Calculated properties

ordered Si0.75Sn0.25 (space group P-4m2, no. 115) by MACE-MPA-0 (machine-learned potential) → volume 24.0 Å³ per atom
WTeO, nanosheet by GGA-PBEsol (remark: without LO-TO splitting) → highest Γ-point phonon frequency 605 1/cm
ordered W0.25Mo0.75S1.5Te0.5 (space group Imm2, no. 44), +3% biaxial strain in the (010) plane, other dimensions held by r2SCAN+D3(BJ) → energy relative to the unstrained structure 25.75 meV/atom, mean in-plane normal stress in the tension-positive convention 6.657 GPa
CuAgCl2 (space group P3m1, no. 156) by DFT-LDA → volume 20.2 Å³ per atom